DFT results

α-Ga2O3 (R-3c) with Ti on 3.12% of the Ga sites (1.3×10²¹ cm⁻³), periodic array of neutral dopants, at the undoped r2SCAN lattice, site symmetry 1, no spin-orbit coupling by TASK on r2SCAN geometries (remark: not checked against measurements) -> theoretical band gap of the undoped host 4.579 eV
2H-MoSe2:Hf (P63/mmc, [Hf] = 6.7×10²⁰ cm⁻³, 4.17% of Mo sites), bulk layered crystal, periodic array of neutral dopants, at the undoped r2SCAN+rVV10 lattice, no spin-orbit coupling by HSE06 on r2SCAN+rVV10 geometries (remark: not checked against measurements) -> theoretical band gap of the undoped host 1.388 eV